[r²SCAN+rVV10] B2SO6 (Ibam, No. 72): density ρ = 2.92 g/cm3, E_hull (compound itself excluded from the hull) = 30 meV atom⁻¹, cohesive energy (E_coh) = 5.61 eV/atom